Simulation summary

When Al2Ga2AsSb3 in Fmm2 (ordered Amm2 structure) is calculated with PET-OMAD-S (machine-learned potential), the longitudinal wave speed cL in a polycrystal is 4.426 km s⁻¹, the speed of sound (shear waves, polycrystal) is 2.507 km s⁻¹ and the θD^el is 276.0 K.
When Mg6SnSiNF in F-43m is calculated with GGA-PBEsol, the longitudinal wave speed cL in a polycrystal is 6.039 km s⁻¹, the speed of sound (shear waves, polycrystal) is 3.477 km s⁻¹ and the θD^el is 452.0 K.
We ran GGA-PBEsol on Cr4C3O in Cmmm and found that its longitudinal wave speed cL in a polycrystal is 8.265 km s⁻¹, its speed of sound (shear waves, polycrystal) is 4.148 km s⁻¹ and its θD^el is 679.5 K.
We ran GGA-PBEsol on TiN in P-6m2 (using the MoN cell parameters) and found that its longitudinal wave speed cL in a polycrystal is 9.107 km s⁻¹, its speed of sound (shear waves, polycrystal) is 5.412 km s⁻¹ and its θD^el is 830.5 K. Experiment gives unstrained TiN (B1, Fm-3m) a Debye temperature of 636 K (calorimetric, computed per mole of metal atoms only, low-temperature specific heat). Experiment gives unstrained TiN (Fm-3m) a longitudinal speed of sound of 9.4 km/s (Brillouin scattering) and a transverse speed of sound of 5.72 km/s (Brillouin scattering).
We ran PET-OMat-S (machine-learned potential) on HfAg4Zn in F-43m and found that its longitudinal wave speed cL in a polycrystal is 3.679 km s⁻¹, its speed of sound (shear waves, polycrystal) is 1.810 km s⁻¹ and its θD^el is 228.0 K.
When AuFe in P4/mmm is calculated with r²SCAN, the longitudinal wave speed cL in a polycrystal is 4.008 km s⁻¹, the speed of sound (shear waves, polycrystal) is 1.863 km s⁻¹ and the θD^el is 252.9 K.
We ran BEEF-vdW on HgSrBaGe in F-43m and found that its longitudinal wave speed cL in a polycrystal is 2.967 km s⁻¹, its speed of sound (shear waves, polycrystal) is 1.771 km s⁻¹ and its θD^el is 181.2 K.
When IrK4S4 in C2/m is calculated with r²SCAN (remark: not the ground state), the longitudinal wave speed cL in a polycrystal is 3.465 km s⁻¹, the speed of sound (shear waves, polycrystal) is 1.883 km s⁻¹ and the θD^el is 204.0 K.
We ran PET-OMat-S (machine-learned potential) on Cd8IrCu3 in Pm-3m (using the Cu3IrIn8 cell parameters) and found that its longitudinal wave speed cL in a polycrystal is 3.100 km s⁻¹, its speed of sound (shear waves, polycrystal) is 1.381 km s⁻¹ and its θD^el is 166.2 K.
We ran vdW-DF-C09 on CuSn2 in Fm-3m and found that its longitudinal wave speed cL in a polycrystal is 3.297 km s⁻¹, its speed of sound (shear waves, polycrystal) is 1.075 km s⁻¹ and its θD^el is 129.4 K.
We ran SevenNet-0 (machine-learned potential) on FeMnCs2C6N6 in Fm-3m and found that its longitudinal wave speed cL in a polycrystal is 4.979 km s⁻¹, its speed of sound (shear waves, polycrystal) is 1.363 km s⁻¹ and its θD^el is 183.7 K.
When NbSTe in F-43m (using the PtSTe cell parameters) is calculated with SevenNet-0 (machine-learned potential), the longitudinal wave speed cL in a polycrystal is 2.989 km s⁻¹, the speed of sound (shear waves, polycrystal) is 1.223 km s⁻¹ and the θD^el is 142.0 K.
We ran SevenNet-0 (machine-learned potential) on TiRhCoPb in F-43m (remark: not the ground state) and found that its longitudinal wave speed cL in a polycrystal is 3.982 km s⁻¹, its speed of sound (shear waves, polycrystal) is 0.885 km s⁻¹ and its θD^el is 119.3 K.
We ran PET-OMat-S (machine-learned potential) on SnNiTbLi in F-43m and found that its longitudinal wave speed cL in a polycrystal is 4.369 km s⁻¹, its speed of sound (shear waves, polycrystal) is 2.590 km s⁻¹ and its θD^el is 328.0 K.
We ran N12 on VCuCd2 in P4/mmm (remark: not the ground state) and found that its longitudinal wave speed cL in a polycrystal is 4.171 km s⁻¹, its speed of sound (shear waves, polycrystal) is 2.182 km s⁻¹ and its θD^el is 283.9 K.
We ran PET-MAD-S 1.6 (machine-learned potential) on NbZnF6 in Fm-3m and found that its longitudinal wave speed cL in a polycrystal is 5.962 km s⁻¹, its speed of sound (shear waves, polycrystal) is 2.838 km s⁻¹ and its θD^el is 378.1 K.
When AlFeMnW in F-43m is calculated with MACE-MPA-0 (machine-learned potential), the longitudinal wave speed cL in a polycrystal is 5.638 km s⁻¹, the speed of sound (shear waves, polycrystal) is 2.876 km s⁻¹ and the θD^el is 410.9 K.
When GaFeMn6N2 in Fm-3m is calculated with MACE-MPA-0 (machine-learned potential), the longitudinal wave speed cL in a polycrystal is 5.516 km s⁻¹, the speed of sound (shear waves, polycrystal) is 3.195 km s⁻¹ and the θD^el is 479.9 K.
When CrFe3Te4 in P-43m is calculated with MACE-MPA-0 (machine-learned potential), the longitudinal wave speed cL in a polycrystal is 2.114 km s⁻¹, the speed of sound (shear waves, polycrystal) is 1.448 km s⁻¹ and the θD^el is 162.1 K.
When Al2Pt4MnCr in P4/mmm is calculated with r²SCAN (remark: not the ground state), the longitudinal wave speed cL in a polycrystal is 4.748 km s⁻¹, the speed of sound (shear waves, polycrystal) is 2.458 km s⁻¹ and the θD^el is 335.4 K.
We ran MACE-MPA-0 (machine-learned potential) on inverse Heusler Mn2CoSi in F-43m and found that its longitudinal wave speed cL in a polycrystal is 6.490 km s⁻¹, its speed of sound (shear waves, polycrystal) is 3.817 km s⁻¹ and its θD^el is 569.1 K.
We ran MACE-MPA-0 (machine-learned potential) on CaSiSe3 in Pm-3m and found that its longitudinal wave speed cL in a polycrystal is 3.821 km s⁻¹, its speed of sound (shear waves, polycrystal) is 1.653 km s⁻¹ and its θD^el is 193.0 K.
We ran MACE-MPA-0 (machine-learned potential) on TaFe4Zn in F-43m and found that its longitudinal wave speed cL in a polycrystal is 5.398 km s⁻¹, its speed of sound (shear waves, polycrystal) is 2.849 km s⁻¹ and its θD^el is 404.5 K.
We ran PET-OMat-S (machine-learned potential) on AlCoRuNb in F-43m and found that its longitudinal wave speed cL in a polycrystal is 6.043 km s⁻¹, its speed of sound (shear waves, polycrystal) is 3.020 km s⁻¹ and its θD^el is 416.4 K.